When near-interface C_O plus H in an a-Al2O3/a-InGa3Zn2O8 stack (1.0 Å into the a-InGa3Zn2O8 from interface 1) is calculated with HSE (remark: one site in one model; a metastable level; the glass itself may hold the carrier; includes a wider rearrangement of the stack; this method missed its lab check), the (0/-1) charge transition level above the VBM of amorphous InGa3Zn2O8 is 2.07 eV.
When yttrium(III) oxide [No. 206] (bixbyite structure, uniaxial tension along [110], other stresses relaxed) is calculated with r²SCAN, the small-strain Young's modulus is 178 GPa.
We ran LAK on r2SCAN geometries on a Ga atom (bonded to 4 O; 3.42 Å from the defect) at an O vacancy holding one H (charge +1; as H on metal; the missing O was bonded to 3 In and 1 Zn; nearest metals In at 1.8 Å, Zn at 2.0 Å, In at 2.2 Å, Ga at 3.5 Å and Zn at 3.7 Å) in amorphous 2:1:2 indium-gallium-zinc oxide (remark: such values missed their lab check; a learned potential made the glass; includes a lasting rearrangement of the glass) and found that its ⁷¹Ga quadrupole coupling constant (C_Q) is -9.0 MHz.
We ran r²SCAN on an In atom (bonded to 6 O; 3.85 Å from the defect) at an O vacancy (charge 0; the missing O was bonded to 2 Ga and 2 Zn; nearest metals Zn at 1.5 Å, Ga at 1.5 Å, Zn at 2.3 Å, Ga at 2.3 Å and Ga at 3.5 Å) in amorphous 1:3:2 indium-gallium-zinc oxide (remark: not checked against measurements; a learned potential made the glass; with the core hole its sign may differ) and found that its In 1s binding energy shift in the initial-state approximation, relative to the In mean in the pristine film is -0.29 eV and its initial-state In 1s core-level binding energy shift relative to the same atom in the defect-free structure is 0.06 eV.
When a Ga atom (bonded to 4 O; 3.22 Å from the defect) at an O vacancy (charge +2; the missing O was bonded to 1 In and 2 Ga; nearest metals Ga at 1.9 Å, In at 2.2 Å, Ga at 2.3 Å, Ga at 3.2 Å and Ga at 3.3 Å) in In-Ga-O in the amorphous phase (In:Ga at. ratio 1:5) is calculated with r²SCAN (remark: not checked against measurements; a learned potential made the glass; without the cell's charged background, about 0.2 eV higher per unit of positive charge; with the core hole its sign may differ), the Ga 1s binding energy shift in the initial-state approximation, relative to the Ga mean in the pristine film is 0.08 eV and the initial-state Ga 1s core-level binding energy shift relative to the same atom in the defect-free structure is -0.05 eV.
We ran HSE06 ΔSCF on r2SCAN+rVV10 geometries on an O atom (bonded to O and 2 Hf of the surface) of adsorbed atomic O on clean monoclinic HfO2(001) surface (adsorbate coverage of 0.95 per nm²) (remark: its lab check passed, but had no case like this; the surface is metastable, as it has a lower form; less sure, as electrons probably drifted into a level that the hole pulls down) and found that its O 1s core ionization energy (relative to the vacuum level of the surface with no adsorbate, calibrated using one experimental peak) is 537.92 eV and its O 1s binding energy shift relative to the substrate peak is 1.87 eV.
When the reaction in which two HF molecules split the Si–C bond of Si(OH)2F–CH3 (a cluster model of a low-dielectric-constant organosilicate) in water (+3 explicit H2O, [etchant] = 1 mol/L, preassociated, alternative path 2 (not the lowest), associative) is calculated with ωB97M-V/SMD//B3LYP-D4 (remark: this method missed its lab check), the ΔG‡ at 25 °C (maximum rise in G from the reactants or any prior minimum) is 153.5 kJ/mol.
We ran r²SCAN on O interstitial near the Si(001) interface with Al2O3 (1.9 Å into the Si from interface 2, the lower (001) face of Si against Al2O3, bonded to 2 Si at charge 0, bonded to 2 Si at charge -2, Fermi level at the VBM of Si, against O2 molecules) (remark: one site in one model; its rebonding leaves an atom further out short of a bond; its depth differs with its charge; not checked against measurements) and found that its defect formation energy in charge state -1 is -2.51 eV.
We ran LAK on r2SCAN geometries on a Ga atom (bonded to 4 O at 1.79 to 1.92 Å) in amorphous 4:1:1 indium-gallium-zinc oxide (quenched structure 6, no defects) (remark: such values missed their lab check; a learned potential made the glass; the sign means little, as η is near 1) and found that its ⁷¹Ga quadrupole coupling constant (C_Q) is -19.3 MHz.
When SiBr3N(CH3)2/ZrSi2(021) (c < a < b setting, Si-terminated) is calculated with r2SCAN+rVV10//rev-vdW-DF2 (remark: the same calculation in rev-vdW-DF2 missed its lab check on binding energies), the harmonic Gibbs free energy of adsorption at 10 Pa and 200 °C is 0.64 eV, the harmonic Gibbs free energy of adsorption at 10 Pa and 300 °C is 0.93 eV and the harmonic Gibbs free energy of adsorption at 10 Pa and 400 °C is 1.21 eV.
We ran r2SCAN with HSE06 band edges on interstitial Au in rutile GeO2 [P42/mnm] (remark: a lower state may be missing; a charge may not be stable) and found that its highest stable charge state is 5 e.
We ran r2SCAN ΔSCF on r2SCAN+rVV10 geometries on a surface Cu atom (bonded to 9 Cu, and to Cl of the adsorbate; level with the adsorbate-free surface's top heavy atom; one of 6 alike) beside the adsorbed product of the step WCl4* → WCl3* + Cl* (earlier: WCl5 dissociates at its bond to Cl) on bare (111)-oriented copper surface (adsorbate coverage of 1.14 per nm²) (remark: its lab check passed, but had no case like this; the product may have lower forms) and found that its Cu 2p3/2 core-level binding energy relative to EF (calibrated against one experimental peak) is 932.58 eV, its Cu 2p3/2 binding energy shift relative to the substrate peak is -0.23 eV, its initial-state term of ΔEB(Cu 2p3/2) relative to the substrate line is -0.38 eV and its ΔBE_final(Cu 2p3/2) vs. substrate peak is 0.15 eV.
We ran r2SCAN + one-dimensional multiphonon theory with HSE06 coupling on Al on Ge's site next to S on Ge's site in diamond-cubic Ge [Fd-3m] (net spin 0 μB at charge +1 and 1 μB at charge 0) (remark: depends on the cell's size; from an extrapolated curve; other routes probably dominate; such values missed their lab check badly, and real capture can be far faster) and found that its electron capture cross section by direct multiphonon emission at room temperature for the defect in charge state +1 is 1.1e-16 cm².
We ran r2SCAN on HSE06 geometries on Ge on Al's site next to Ge on Al's site in α-Al2O3 [R-3c] (charge -1, spin 1/2, about C1 symmetry, nucleus: O with 2 Al at 1.80 to 1.92 Å and 2 Ge at 1.90 to 2.15 Å, 1.9 Å from the atom with the most spin) (remark: this charge is never the stable one; in a test radical the isotropic part was over 25% off the all-electron value) and found that its isotropic ¹⁷O hyperfine constant A_iso is -31.4 MHz and its electron–nuclear dipolar coupling constant T for ¹⁷O (A∥ = A_iso + 2T) is -10.1 MHz.
When an O atom (neighbours Zn at 1.90 Å (which has 4 O), Zn at 1.95 Å (4 O), Zn at 1.99 Å (4 O), In at 2.25 Å (5 O); 2.86 Å from the defect) at interstitial H (charge -1; as H on metal; nearest metals In at 1.8 Å, In at 2.7 Å, Zn at 2.9 Å, In at 2.9 Å and Zn at 3.5 Å) in In-Zn-O in the amorphous phase (In:Zn at. ratio 1:1) is calculated with HSE06 ΔSCF on r2SCAN geometries (remark: not checked against measurements; a learned potential made the glass; the structure isn't a minimum in HSE06; usually not the lowest form at this charge; without the cell's charged background, about 0.2 eV higher per unit of positive charge), the XPS chemical shift ΔEb of the O 1s level relative to its mean in the defect-free film is -0.12 eV.
We ran rev-vdW-DF2//r2SCAN+rVV10 on the ligand transfer F* + MoO2Cl2 → Cl* + MoO2FCl, which hands Cl to a top La atom (originally bonded to 9 F) on LaF3 (0001) surface (1.33 nm² surface cell) (remark: r2SCAN+rVV10 missed its lab check on barriers; a higher saddle may lie on the way; a lower path may exist; a more strongly bound state lies off this path; other bonds change too) and found that its overall activation energy with desorption included, taken as the largest climb from any state to a later one is 1.02 eV.